Calculated properties

compound; space group; case; theory; result
Ag5AuIn2; C222; -0.8% uniaxial strain along [010]; DFT (PBEsol); "lattice constant a 5.832 Å; lattice constant b 8.307 Å; lattice constant c 5.848 Å; density 11.32 g/cm³; mean distance to the nearest neighbour 2.916 Å; shortest distance from Ag to its first shell of neighbours 2.916 Å"
Cu2Ga2S3Se; No. 5; -; DFT (PBEsol); "lattice constant a 11.95 Å; lattice constant b 5.370 Å; lattice constant c 5.385 Å; density 4.745 g/cm³; mean distance to the nearest neighbour 2.298 Å; β of the conventional cell 116.6 °"